DFT results

Calculations on α2-Ti3Al(0001) grown on orthorhombic Si2N2O(010) with r²SCAN+rVV10 (remark: this method failed a lab check: work of separation) yield a work of separation per unit area of 3.27 J/m2.